DFT results

Calculations on cyclo[CH(SiH3)CHCHCHCH] adsorbed on Si/Ti-terminated C54-TiSi2(131) (axes a < b < c) with RPBE//rev-vdW-DF2 (remark: the same calculation in rev-vdW-DF2 missed its lab check) yield an adsorption energy (negative if bound) of -0.66 eV and a formation energy (against SiH4(g), CH4(g) and H2(g)) of 6.01 eV.

With RPBE//rev-vdW-DF2, we obtain for adsorbed CO on CoSi(100) (mixed Co/Si termination, 13.7 Si/nm² preadsorbed) (periodic surface cell of 1.17 square nanometres) (remark: the same calculation in rev-vdW-DF2 missed its lab check on clean surfaces; an adsorbed state may be short-lived) an adsorption energy (negative if bound) of -0.15 eV and a change in adsorption energy from the clean surface (positive if weaker) of 1.57 eV.

Calculations on TiBr4 on OH/H-terminated Si(100)-(2×1), one of each per dimer, with the OH groups all on one side of the dimer row (coverage 0.85 × 10¹⁴ cm⁻², molecular state) with rev-vdW-DF2//r2SCAN+rVV10 (remark: not checked against measurements) yield an adsorption energy (negative if bound) of -0.74 eV.

With rev-vdW-DF2, we obtain for CH3CH2CH2CH3(ads) on Ru(10-11) (remark: this method missed its lab check) an adsorption energy (negative if bound) of -0.59 eV and a formation energy (against CH4(g) and H2(g)) of 1.36 eV.

Calculations on (3-aminopropyl)triethoxysilane adsorbed on dried amorphous SiO2, with strained, exposed Si and 1.4 free OH per nm² (coverage 0.69 × 10¹⁴ cm⁻², molecular state) with rev-vdW-DF2//r2SCAN+rVV10 (remark: the same calculation in r2SCAN+rVV10 missed its lab check; one small patch, and a learned potential made the glass; the surface is metastable, as it has a lower form) yield an adsorption energy (negative if bound) of -2.50 eV.

With rev-vdW-DF2//r2SCAN+rVV10, we obtain for AlMe3 adsorbed on hydroxylated tetragonal SrTiO3(001), SrO-ended, with 3.3 OH that bridge two Sr and 3.3 lattice OH per nm² (coverage 0.83 × 10¹⁴ cm⁻², molecular state) (remark: not checked against measurements; the real surface's reconstruction is left out; counts from the monomer, though the vapour can be largely dimers; the surface is metastable, as it has a lower form; a bond of the surface opens) an adsorption energy (negative if bound) of -2.21 eV.

Calculations on W(NtBu)2(NMe2)2 adsorbed on bare anatase TiO2(101) (coverage 0.52 × 10¹⁴ cm⁻², molecular state) with rev-vdW-DF2//r2SCAN+rVV10 (remark: not checked against measurements) yield an adsorption energy (negative if bound) of -1.56 eV.

Calculations on EtCOOH adsorbed on amorphous Si3N4 with 4.3 NH2 and 4.3 NH per nm² (coverage 0.86 × 10¹⁴ cm⁻², molecular state) with r2SCAN+rVV10 (remark: not checked against measurements; one small patch, and a learned potential made the glass; the surface is metastable, as it has a lower form) yield an adsorption energy (negative if bound) of -1.06 eV.

Calculations on GaEt3 adsorbed on fluorinated wurtzite ZnO(10-10), with 11.9 F per nm² (coverage 0.75 per nm², intact) with rev-vdW-DF2//r2SCAN+rVV10 (remark: not checked against measurements; partly dissociated, with a bond stretched by over 18%; the surface is metastable, as it has a lower form; at best metastable, as a reacted form is lower in r2SCAN+rVV10; a bond of the surface opens) yield an adsorption energy (negative if bound) of -1.12 eV.

Calculations on RuCp2 adsorbed on TiN(111), with a full layer of O in the places of the next N (coverage 1.08 × 10¹⁴ cm⁻², molecular state) with r2SCAN+rVV10 (remark: not checked against measurements; an idealized termination; a bond of the surface opens) yield an adsorption energy (negative if bound) of -0.73 eV.

Calculations on IrO2(ads) on Ir(211) with RPBE//rev-vdW-DF2 (remark: the same calculation in rev-vdW-DF2 missed its lab check) yield an adsorption energy (negative if bound) of -3.99 eV and a formation energy (against Ir(s), H2O(g) and H2(g)) of 1.55 eV.

With rev-vdW-DF2, we obtain for adsorbed CH4 on bare Rh(111) (coverage 1.01 × 10¹⁴ cm⁻², molecular state) (remark: the same calculation in r2SCAN+rVV10 missed its lab check) an adsorption energy (negative if bound) of -0.14 eV.